Simulation summary

## oxygen vacancy (V_O) close to the interface between amorphous SiO2 and amorphous InGaZnO4 (model 2), 5.4 Å into the amorphous SiO2 from interface 1, total charge 0, reaction: Si-Si + NH3 → Si-NH2 + H-Si
RPBE + transition-state theory with a kT/h prefactor results
remark: one path at one site in one model; not checked against measurements
log10 of the zero-point-corrected forward rate per second (at 125 °C): -13.1
log10 of the zero-point-corrected forward rate per second (at 400 °C): -2.2
log10 of the zero-point-corrected reverse rate per second (at 125 °C): -7.3
log10 of the zero-point-corrected reverse rate per second (at 400 °C): 1.2

## defect-free O site near the all-amorphous interface of HfO2 on InGaZn4O7, 1.8 Å into the amorphous HfO2 from interface 1, total charge +1, reaction: O-H → H on another O, sought towards the channel's middle
r2SCAN + transition-state theory with a kT/h prefactor results
remark: one path at one site in one model; not checked against measurements
log10 of the zero-point-corrected forward rate per second (at 125 °C): 8.8
log10 of the zero-point-corrected forward rate per second (at 400 °C): 10.7
log10 of the zero-point-corrected reverse rate per second (at 125 °C): 9.0
log10 of the zero-point-corrected reverse rate per second (at 400 °C): 10.8

## regular Si–Si pair bond in the near-interface region of SiO2 on Si(001), 0.2 Å into the amorphous SiO2 from interface 2, total charge 0, reaction: Si-Si + H2 → Si-H + H-Si
HISS + transition-state theory with a kT/h prefactor results
remark: one path at one site in one model; a route with other bond changes is lower; not checked against measurements
log10 of the zero-point-corrected forward rate per second (at 125 °C): -21.1
log10 of the zero-point-corrected forward rate per second (at 400 °C): -7.0
log10 of the zero-point-corrected reverse rate per second (at 125 °C): -15.9
log10 of the zero-point-corrected reverse rate per second (at 400 °C): -3.9

## O vacancy near the interface between amorphous SiO2 and monolayer MoS2, SiO2 on top, 2.5 Å into the amorphous SiO2 from interface 1, total charge 0, reaction: Si-Si + HF → Si-F + H-Si
HSE06+D3(BJ) + transition-state theory with a kT/h prefactor results
remark: one path at one site in one model; not checked against measurements
log10 of the zero-point-corrected forward rate per second (at 125 °C): 1.2
log10 of the zero-point-corrected forward rate per second (at 400 °C): 6.2
log10 of the zero-point-corrected reverse rate per second (at 125 °C): -33.2
log10 of the zero-point-corrected reverse rate per second (at 400 °C): -14.1

## vacant O site near the interface of orthorhombic-phase Hf0.5Zr0.5O2(100) on amorphous SiO2, 1.8 Å into the orthorhombic Hf0.5Zr0.5O2 from interface 2, total charge +1, reaction: H in the O vacancy → the vacancy + H on a nearby anion
r2SCAN + transition-state theory with a kT/h prefactor results
remark: one path at one site in one model; an end point may not be fully relaxed; the path dips below its start; not checked against measurements
log10 of the zero-point-corrected forward rate per second (at 125 °C): -13.8
log10 of the zero-point-corrected forward rate per second (at 400 °C): -2.6

## O vacancy in the near-interface region of amorphous Al2O3 on (001)-oriented bixbyite In2O3, 2.5 Å into the bixbyite In2O3 from interface 2, total charge 0, reaction: the O vacancy + H2 → 2 H on its cations
RPBE + transition-state theory with a kT/h prefactor results
remark: one path at one site in one model; not checked against measurements
log10 of the zero-point-corrected forward rate per second (at 125 °C): 8.1
log10 of the zero-point-corrected forward rate per second (at 400 °C): 10.3
log10 of the zero-point-corrected reverse rate per second (at 125 °C): 0.5
log10 of the zero-point-corrected reverse rate per second (at 400 °C): 5.8

## regular Si-O bond near the interface of SiO2 on the polar faces of GaN, 1.3 Å into the amorphous SiO2 from interface 1, the Ga face, (0001), of GaN against SiO2, total charge 0, reaction: Si-O + H2O → Si-OH + H-O
RPBE + transition-state theory with a kT/h prefactor results
remark: one path at one site in one model; an end point may not be fully relaxed; more than one step, with one saddle converged; not checked against measurements
log10 of the zero-point-corrected forward rate per second (at 125 °C): -15.0
log10 of the zero-point-corrected forward rate per second (at 400 °C): -3.4

## unsaturated bond on a Si atom bonded to three N atoms, close to the interface of Si3N4 on the polar faces of GaN, 1.0 Å into the amorphous Si3N4 from interface 2, the N face, (000-1), of GaN against Si3N4, total charge 0, reaction: Si-H + H2O → Si-OH + H2
r2SCAN + transition-state theory with a kT/h prefactor results
remark: one path at one site in one model; not checked against measurements
log10 of the zero-point-corrected forward rate per second (at 125 °C): -8.1
log10 of the zero-point-corrected forward rate per second (at 400 °C): 0.7
log10 of the zero-point-corrected reverse rate per second (at 125 °C): -5.6
log10 of the zero-point-corrected reverse rate per second (at 400 °C): 2.2